Within transition-state theory on optB88-vdW//r2SCAN+rVV10, the reaction O-H* + APTES → O-Si(OEt)2(C3H8N)* + EtOH (APTES = (3-aminopropyl)triethoxysilane) on methylated amorphous SiO2 (a model of SiOCH), with 2.8 Si-CH3 and 1.4 OH per nm² (1.45 nm² cell, gas at 10 Pa) (remark: r2SCAN+rVV10 missed its lab check on sticking probabilities; one patch of a glass that a learned potential made; the slab may have a lower form) is found to have a Arrhenius activation energy of the reaction from the adsorbed state (250 °C) of 1.13 eV, a log10 of the rate constant of the reaction from the adsorbed state in s⁻¹ (250 °C) of 0.3, a log10 of the reverse rate constant in s⁻¹ (250 °C) of 3.4 and a log10 of the reaction probability per collision (250 °C) of -5.9.